Computed values

Formula	Symmetry	System	Method	Remark	Top optical phonon [cm-1]
rhombohedral CuAlTe2 (copper aluminum telluride)	R3m	-	MACE-MPA-0 (machine-learned potential)	without LO-TO splitting	324
Pt3Au2	P-3m1	+2% biaxial strain in the (11-20) plane	DFT (r2SCAN)	without LO-TO splitting	140
La2AsO2	I4/mmm	on the lattice of Y2AsO2	DFT (PBEsol)	without LO-TO splitting	533
tetragonal TiZnRhGa intermetallic	I-4m2	-	PET-OMAD-S (machine-learned potential)	without LO-TO splitting	251